Computed values

DFT (r2SCAN) predicts that CeNiSb (F-43m) has a relative energy of the ZrBeSi-type form of 10 meV per atom.

DFT (r2SCAN) gives ZrNbB2 (Amm2) a volume of 12.5 Å³ per atom.

DFT (r2SCAN) predicts that triclinic K2GeSe3 (#2) has a volume of 31.9 Å³ per atom.

hybrid DFT (HSE06) predicts that cubic ordered Cd0.125Zn0.875Se (#216) has a Young's modulus of 69.8 GPa, a shear modulus of 27 GPa and a bulk modulus of 60 GPa.